| formula | case | method | remark | isotropic ²⁵Mg hyperfine coupling a [MHz] | axial ²⁵Mg hyperfine coupling b (A∥ = a + 2b) [MHz] |
|---|---|---|---|---|---|
| B1 magnesia | B at the Mg position complexed with interstitial H, charge +1, spin 1/2, about Cs symmetry, nucleus: Mg with 6 O at 2.07 to 2.12 Å, 4.69 Å from the atom with the most spin | PBEsol on HSE06 geometries | this charge is never the stable one; the isotropic part lacks core polarization | -8.04 | -0.59 |